First-principles data

Formula	Space group	System	Method	Remark	Surface energy [J/m²]
SrRuPb2O6	P21/c	(001) surface, 4.1 Å film	SevenNet-l3i5 (machine-learned potential)	-	0.53
Ba2AuP	Fm-3m	(110) surface, 8.3 Å film	DFT-LDA	doubtful: it includes the strain energy of another functional's geometry	0.65
Pu2Rh2In	P4/mbm	(100) surface, 3.7 Å film	GGA-PBEsol	-	1.47
Zn3Hg2S4Se (100) surface	No. 119	t_film = 7.9 Å	r2SCAN+D3(BJ)-ATM+SOC	doubtful: it includes the strain energy of another functional's geometry	0.47